Simulation summary

Q: What does DFT-HSE06 give for oxygen vacancy near the HfO$_{2}$/GaN(0001) interface (0.8 Å into the amorphous HfO2 from interface 1, the Ga face, (0001), of GaN against HfO2, at a site bonded to 1 Ga + 2 Hf) (remark: one site in one model; one charge is only metastable; includes a wider rearrangement of the stack; not converged with the cell's size; this method missed its lab check)?
A: The transition level above valence band of GaN (0/-1) is 4.39 eV, the transition level below conduction band of GaN (0/-1) is -1.18 eV, the transition level above valence band of amorphous HfO2 (0/-1) is 5.40 eV, the transition level below conduction band of amorphous HfO2 (0/-1) is 0.16 eV, the transition level above valence band of GaN (0/-2) is 4.31 eV and the transition level below conduction band of GaN (0/-2) is -1.10 eV.

Task: estimate the DFT-r2SCAN result for a Ga dangling bond with three N back-bonds and added CH$_{3}$ near the Si$_{3}$N$_{4}$ interface on the polar faces of GaN (0.6 Å into the GaN from interface 1, the Ga face, (0001), of GaN against Si3N4) (remark: one site in one model; a metastable level in HSE06; the glass itself may hold the carrier; a lower structure may be missing; the carrier is trapped on other atoms nearby; its depth differs with its charge; the same calculation in HSE06 missed its lab check).
Answer: transition level above valence band of GaN (+1/0) 0.33 eV

Task: estimate the TASK result for an H interstitial near the Al$_{2}$SiO$_{5}$/GaN(0001) interface (1.8 Å into the amorphous Al2SiO5 from interface 1, the Ga face, (0001), of GaN against Al2SiO5, bonded to 1 O at charge +1, bonded to 1 Si at charge -1) (remark: one site in one model; a metastable level in HSE06; includes a wider rearrangement of the stack; the H stays a proton, with its electrons on the stack's own atoms; not converged with the cell's size; the same calculation in HSE06 missed its lab check).
Answer: transition level above valence band of GaN (0/-1) 0.75 eV

Q: What does DFT-HSE06 give for an O vacancy with 2 N in place of 2 O beside it near the interface of SiO2 on the polar faces of GaN (0.7 Å into the amorphous SiO2 from interface 1, the Ga face, (0001), of GaN against SiO2) (remark: one site in one model; involves a charge at which two N have bonded as N2 or its anion; the defect moves or rebonds away from this site; includes a wider rearrangement of the stack; its depth differs with its charge; this method missed its lab check)?
A: The transition level above valence band of GaN (+3/+1) is 1.00 eV.

Task: estimate the DFT-HSE06 result for substitutional Ca on the Ga site near the interface of Al$_{2}$O$_{3}$ on GaN(0001) (3.3 Å into the GaN from interface 1, the Ga face, (0001), of GaN against Al2O3) (remark: one site in one model; a metastable level; involves a charge at which the stack's own anions bond to each other; this method missed its lab check).
Answer: transition level above valence band of GaN (+1/0) 0.80 eV

Q: What does TASK give for an Al vacancy near the interface of pseudomorphic Al0.25Ga0.75N on GaN(0001) (6.1 Å into the Al0.25Ga0.75N from interface 2, the N face, (000-1), of GaN against Al0.25Ga0.75N, at a site bonded to 4 N) (remark: one site in one model; one charge is only metastable; the defect moves or rebonds away from this site; a broken-symmetry spin state; the same calculation in HSE06 missed its lab check)?
A: The transition level above valence band of GaN (+2/+1) is -0.32 eV.